DFT results

| Compound | System | Theory | Remark | ε(+1/-1) − E_VBM, 4H-SiC [eV] |
|---|---|---|---|---|
| interstitial H near the interface of SiO2 on the polar faces of 4H-SiC (model 3) | 4.9 Å into the 4H-SiC from interface 1, the Si face, (0001), of 4H-SiC against SiO2, bonded to 1 C + 1 Si at charge +1, bonded to 3 Si at charge -1 | HISS | one site in one model; the same calculation in HSE06 missed its lab check | 2.19 |